Simulation summary

Ge₅Si₂ (No. 44), V_Ge× center (site 6 of 6), Ge-rich environment, 28 atoms per supercell by DFT (PBEsol) → E_f 2.41 eV
Nb₈FeS₉ (No. 1), mid pair by HSE06 hybrid DFT → mean density of states in a window of roughly ±0.4 eV centred on EF 0.433 states/eV per atom
Zr₂WMoC₄ (No. 10), W_Mo× center, periodic cell with 32 atoms by DFT (PBEsol) → mean density of states in a window of roughly ±0.4 eV centred on EF 0.304 states/eV per atom
Li₂FeBr₄ (No. 65), Ga_Fe center, substituted fraction x = 1/4 by r2SCAN meta-GGA (remark: doubtful: the cell isn't fully relaxed) → substitutional energy 0.31 eV